Simulation summary

Within HSE06, tetragonal lead titanate (space group P4mm) is found to have a calculated band-gap energy of 3.21 eV.

Zn2SiGeSe6 (space group R3) (+1.5% uniaxial strain along [0001]) was studied in DD-r2SCANH, where its calculated band-gap energy equals 1.07 eV.